Simulation summary

At the PBEsol level, MoPd3 in I4/mmm shows a mass per unit volume of 11.88 g/cm^3, a ⟨dNN⟩ of 2.706 Å, a lattice parameter a of 3.827 Å, a cell length c of 7.926 Å and a mean bond length between the Pd site and its 12 nearest neighbours of 2.738 Å.